Computed values

CeNbO<sub>4</sub>Cl in #12; r2SCAN meta-GGA; number of electrons in occupied 5d states per Ce atom 1.4; barycentre of the filled part of the Ce 5d band referenced to the valence band edge E<sub>v</sub> -2.87 eV; number of electrons in occupied 4f states per Ce atom 0.9; barycentre of the filled part of the Ce 4f band referenced to the valence band edge E<sub>v</sub> -1.55 eV; number of electrons in occupied 4d states per Nb atom 2.6; barycentre of the filled part of the Nb 4d band referenced to the valence band edge E<sub>v</sub> -3.29 eV
BaNiIrO<sub>6</sub> in #149; r2SCAN+U; minimum Ni–O interatomic distance 1.87 Å; minimum Ir–O interatomic distance 1.92 Å; minimum Ba–O interatomic distance 2.65 Å
Li<sub>2</sub>SrPbBr<sub>6</sub> in #146; r2SCAN+rVV10; E<sub>f</sub> -1.70 eV/atom
ZrMn<sub>3</sub>Pd<sub>12</sub> in #123; r2SCAN meta-GGA; volume per atom 15.2 Å³ per atom
Fe4RhPd in F-43m; r2SCAN meta-GGA; logarithmic volume derivative of the magnetic moment 0.46; bulk modulus (K) 184 GPa
UAsSe<sub>4</sub> in #10; r2SCAN+rVV10; ⟨q<sub>Bader</sub>⟩(U) 1.97 e; ⟨q<sub>Bader</sub>⟩(As) 0.68 e; ⟨q<sub>Bader</sub>⟩(Se) -0.66 e
Ni<sub>2</sub>Mn<sub>3</sub>Sb(PO<sub>4</sub>)<sub>6</sub> in #1; r2SCAN+U; C<sub>45</sub> -6.2 GPa; C<sub>46</sub> -10.5 GPa; C<sub>56</sub> -13.2 GPa
KGeBr<sub>3</sub> in #11; r2SCAN+rVV10; minimum Ge–Br interatomic distance 2.49 Å; minimum K–Br interatomic distance 3.33 Å
PuSe in #166; r2SCAN meta-GGA; number of electrons in occupied 6d states per Pu atom 2.1; number of electrons in occupied 5f states per Pu atom 5.5; Pu 5f-band center vs. E<sub>F</sub> (occupied states) -1.07 eV; number of electrons in occupied 4p states per Se atom 4.2; Se 4p-band center vs. E<sub>F</sub> (occupied states) -4.37 eV
C<sub>10</sub>H<sub>12</sub>ClNO<sub>3</sub> in #4; r2SCAN+rVV10; shear modulus 7.0 GPa; Young's modulus 18.2 GPa; Poisson ratio (ν) 0.30; crystallographic density D<sub>x</sub> 1.56 g cm⁻³; bulk modulus (K) 13.9 GPa; universal anisotropy index A^U 2.9
La<sub>2</sub>PtSi in #11; r2SCAN meta-GGA; minimum Pt–Si interatomic distance 2.67 Å; minimum La–Pt interatomic distance 3.11 Å; minimum La–Si interatomic distance 3.12 Å
Rh<sub>2</sub>PtZn in #119; HSE06 hybrid DFT; computed bandgap energy 0.00 eV